First-principles data

When a B_i center in BN (space group F-43m, cubic) (charge 0, spin 1/2, about C2v symmetry, nucleus: B with 4 N at 1.52 to 1.57 Å, 3.55 Å from the atom with the most spin, mean of 4 alike) is calculated with hybrid DFT (HSE06) (remark: in a test radical the isotropic part was over 25% off the all-electron value), the principal ¹¹B hyperfine value (smallest in size) is 3.60 MHz, the principal ¹¹B hyperfine value (middle in size) is 3.68 MHz, the principal ¹¹B hyperfine value (largest in size) is 6.03 MHz and the core-polarization part of the isotropic ¹¹B hyperfine coupling is -0.51 MHz.